DFT results

formula  symmetry  system  theory  result
ZnMoO4  P-1  (010) surface, ending in half a plane of O over ZnMoO (out of Zn2MoO2), half a plane of O and 3 O and, on the other side, ending in half a plane of O over ZnO (out of Zn2MoO2), Mo, O, half a plane of O and 2 O  r²SCAN  mean surface excess energy per unit area 0.41 J m-2; tensile surface stress averaged over both faces and all in-plane directions 0.9 N/m
Sr4SnSe5  I4  (110) surface, ending in SnSe over SrSe and, on the other side, ending in SrSe over SrSe, SrSe and SrSe  r2SCAN+rVV10  mean surface excess energy per unit area 0.61 J m-2; occupied surface-state energy relative to the VBM 0.21 eV; tensile surface stress averaged over both faces and all in-plane directions 0.3 N/m
monoclinic Y6PtSe2S3 (001)  No. 12  outermost layer Y, subsurface S and, on the other side, outermost layer Se, subsurface Y  r²SCAN  mean surface excess energy per unit area 1.04 J m-2; tensile surface stress averaged over both faces and all in-plane directions 0.0 N/m
Zn4Se3S  P-43m  (110) surface, ending in Zn2Se2 over Zn2SeS and, on the other side, ending in Zn2SeS over Zn2Se2  r²SCAN  mean surface excess energy per unit area 0.44 J m-2; tensile surface stress averaged over both faces and all in-plane directions 0.3 N/m
tetragonal Pb3SnTe4 (001)  No. 123  outermost layer SnTe, subsurface PbTe and, on the other side, outermost layer PbTe, subsurface PbTe and PbTe  r2SCAN+rVV10  mean surface excess energy per unit area 0.34 J m-2; tensile surface stress averaged over both faces and all in-plane directions 0.0 N/m
C15 HoIr2 (311)  -  outermost layer Ir, subsurface Ho and, on the other side, outermost layer Ho, subsurface 3 Ir  r²SCAN  mean surface excess energy per unit area 2.18 J m-2; tensile surface stress averaged over both faces and all in-plane directions 2.6 N/m
monoclinic Sr3La4O9 (001)  No. 9  outermost layer a half layer of O, subsurface Sr and O  r²SCAN  mean surface excess energy per unit area 1.25 J m-2; tensile surface stress averaged over both faces and all in-plane directions 0.0 N/m
tetragonal Ni5InP (100)  No. 123  outermost layer Ni2In, subsurface Ni3P and, on the other side, outermost layer Ni3P, subsurface Ni2In  r²SCAN  mean surface excess energy per unit area 1.98 J m-2; tensile surface stress averaged over both faces and all in-plane directions 1.9 N/m
chalcopyrite MgSiAs2  I-42d  (101) surface, ending in half a plane of As over Mg  r²SCAN  mean surface excess energy per unit area 0.90 J m-2; energy of the lowest unoccupied surface state below the CBM 0.45 eV; tensile surface stress averaged over both faces and all in-plane directions 2.3 N/m
monoclinic ordered Ga0.75Al0.25N (011)  No. 6  outermost layer Ga2N2, subsurface GaAlN2 and, on the other side, outermost layer GaAlN2, subsurface Ga2N2  r²SCAN  mean surface excess energy per unit area 1.99 J m-2; occupied surface-state energy relative to the VBM 0.15 eV; energy of the lowest unoccupied surface state below the CBM 0.36 eV; tensile surface stress averaged over both faces and all in-plane directions -1.5 N/m
Ta7Fe6  R-3m  (01-12) surface, ending in Ta over Ta and Fe and, on the other side, ending in Ta over Fe  r²SCAN  mean surface excess energy per unit area 3.04 J m-2; tensile surface stress averaged over both faces and all in-plane directions 3.2 N/m
orthorhombic Cu2CdSnSe2S2 (100)  No. 42  outermost layer CdSnS2, subsurface Cu2Se2 and, on the other side, outermost layer Cu2Se2, subsurface CdSnS2  r²SCAN  mean surface excess energy per unit area 0.47 J m-2; tensile surface stress averaged over both faces and all in-plane directions 0.7 N/m
monoclinic BiSn3Se6 (100)  No. 11  outermost layer Sn, subsurface Se (out of SnSe), Se, Bi and Se and, on the other side, outermost layer Sn, subsurface Se, Se, Sn (out of SnSe), Se and Sn  r2SCAN+rVV10  mean surface excess energy per unit area 0.33 J m-2; tensile surface stress averaged over both faces and all in-plane directions 0.5 N/m
tetragonal W3B2 (110)  No. 127  outermost layer a half layer of B, subsurface W and, on the other side, outermost layer a half layer of B, subsurface W2B2  r²SCAN  mean surface excess energy per unit area 3.19 J m-2; tensile surface stress averaged over both faces and all in-plane directions 4.4 N/m
cubic Ir3Sn7 (100)  No. 229  outermost layer 2 Sn, subsurface IrSn4 and, on the other side, outermost layer IrSn4, subsurface Ir4Sn4  r²SCAN  mean surface excess energy per unit area 0.88 J m-2; tensile surface stress averaged over both faces and all in-plane directions 0.6 N/m
orthorhombic YMg5Rh (001)  No. 63  outermost layer Mg, subsurface Mg and Mg and, on the other side, outermost layer Mg, subsurface Mg and YRh  r²SCAN  mean surface excess energy per unit area 0.96 J m-2; tensile surface stress averaged over both faces and all in-plane directions 0.4 N/m